First-principles data

* GaP, substitutional Pt impurity at the Ga site (Pt_Ga), charge -2, spin 1/2, about Cs symmetry, nucleus: P with 3 Ga at 2.31 to 2.32 Å and 1 Pt at 2.33 Å, 2.33 Å from the atom with the most spin: PBEsol on HSE06 geometries (remark: the isotropic part lacks core polarization; in a test radical the isotropic part was over 25% off the all-electron value) A_iso(³¹P) -11.1 MHz, ³¹P anisotropic hyperfine coupling constant b (A∥ = a + 2b) 5.39 MHz
* InP, H-B pair (H_i–B_In), charge 0, spin 1/2, about C3v symmetry, nucleus: P with 4 In at 2.55 to 2.56 Å, 4.02 Å from the atom with the most spin, mean of 3 alike: PBEsol on HSE06 geometries (remark: this charge is never the stable one; the isotropic part lacks core polarization; in a test radical the isotropic part was over 25% off the all-electron value) A_iso(³¹P) 37.3 MHz, ³¹P anisotropic hyperfine coupling constant b (A∥ = a + 2b) 8.21 MHz